First-principles data

- TiWN₂ [P3m1], (11-20) surface plane, d_slab = 6.1 Å: r2SCAN average nearest-neighbor distance 1.932 angstrom, extent of the slab's atomic coordinates along the surface normal 5.180 angstrom, separation of the closest pair of atoms 1.867 angstrom
- Zr₄SnSe₅Te₅ [P3m1]: HSE06+D3(BJ) mean density of states in a window of roughly ±0.4 eV centred on E_F 0.128 states/eV per atom
- BaZn₂Bi₂ [P-3m1], (10-11) surface plane, d_slab = 10.8 Å: r2SCAN+SOC mean density of states in a window of roughly ±0.2 eV centred on E_F 0.052 states/eV per atom
- Sr₃Ca₄ [I4/mmm]: WC average volume per atom 43 Å³ per atom
- BaAg2BSe4 [I-42m]: SevenNet-0 (machine-learned potential) Hill-averaged shear modulus G_H 11.02 GPa, isotropic Young's modulus in the Voigt–Reuss–Hill (VRH) scheme 30.24 GPa, single-crystal elastic constant C11 58.73 GPa, single-crystal elastic constant C12 44.95 GPa, single-crystal elastic constant C13 30.32 GPa, single-crystal elastic constant C33 42.17 GPa
- MnS₂O₆F₂ [P-3], neutral V_O defect, 33-atom cell, μ_i = μ_i(pure element): HSE06 (remark: doubtful: it includes the strain energy of another functional's geometry) E_f 2.6 eV
- Ru₂CoCu [P-6m2], neutral Co_Cu defect, periodic cell with 36 atoms: PBEsol mean density of states in a window of roughly ±0.4 eV centred on E_F 1.142 states/eV per atom, electron spin polarization in an energy window around E_F 9.80 %, highest spin moment of any atom 1.171 Bohr magnetons
- NaAg3S2 [Fd-3m], neutral Ag-on-Na antisite, 24-atom cell, from the pure elements: PET-MAD-S 1.6+D3(BJ) (machine-learned potential) E_f 2.2 eV